{"formula": "Zr₂Ta₃N₅", "sg": "R3̄m, No. 166", "xc": "MACE-MPA-0 (machine-learned potential)", "remark": "without LO-TO splitting", "highest zone-center phonon frequency [cm⁻¹]": 494}